| Compound | Functional | Remark | Result |
|---|---|---|---|
| the reaction MoOF* → MoO* + F* on Mo(110) | rev-vdW-DF2 | - | Mo-F distance in the transition state (breaking bond) 2.55 Å; magnitude of the transition state's imaginary frequency (rigid slab) 123 cm-1; net Bader charge on the adsorbate in the transition state -1.30 e; zero-point correction to the forward barrier -0.02 eV |
| conversion of MoF₆* and H* to MoF₅* and HF* on the mixed Mo–N termination of β-Mo₂N(001) | rev-vdW-DF2 | the saddle has no imaginary mode on a rigid slab; a lower path, on which other bonds change too, may exist | Mo-F distance in the transition state (breaking bond) 1.97 Å; F-H distance in the transition state (forming bond) 1.58 Å; net Bader charge on the adsorbate in the transition state -1.24 e; zero-point correction to the forward barrier 0.18 eV |
| MoSi₂(101̄1) surface reaction MoF₂* → MoF* + F* (hexagonal crystal structure, Si-terminated slab) | rev-vdW-DF2 | the saddle has no imaginary mode on a rigid slab; the surface itself rearranges; the saddle is mainly another motion than the bond's breaking | Mo-F distance in the transition state (breaking bond) 3.37 Å; net Bader charge on the adsorbate in the transition state -0.72 e; zero-point correction to the forward barrier -0.01 eV |
| the reaction MoF5* + SiCl3* → MoF4* + SiCl3F* on Si-terminated Mo3Si(110) | rev-vdW-DF2 | further bonds break past the saddle | Mo-F distance in the transition state (breaking bond) 1.90 Å; F-Si distance in the transition state (forming bond) 2.96 Å; magnitude of the transition state's imaginary frequency (rigid slab) 75 cm-1; net Bader charge on the adsorbate in the transition state -2.08 e; zero-point correction to the forward barrier -0.01 eV |